First-principles data

## TiTaNb6 (space group No. 38)
SG4 results
V/N: 17 Å^3/atom

## SrLaKSSe2 (space group Cmcm)
HSE06 results
V/N: 61 Å^3/atom

## SrCu2O4 (space group No. 53)
r²SCAN results
V/N: 14 Å^3/atom

## Sn2SiGe3 (space group No. 44)
GFN1-xTB (tight binding) results
V/N: 27 Å^3/atom

## Cu2SnBr6 (space group No. 148), at 8 GPa
rVV10 results
V/N: 22 Å^3/atom

## Na2CaSnSTe3 (space group Cm), +1% biaxial strain in the (100) plane
r²SCAN results
V/N: 38 Å^3/atom

## Ga4AlSb4As (space group I-4m2)
r2SCAN+SOC results
V/N: 28 Å^3/atom

## Mo2NbSb (space group P42/mmc)
r²SCAN results
V/N: 17 Å^3/atom